Calculated properties

Mo3 O12 Re1 (space group #157)
functional: r2SCAN+U
density: 4.63 g/cm³
energy above competing phases: 40 meV/atom
states at Fermi level: 0.13 per eV per atom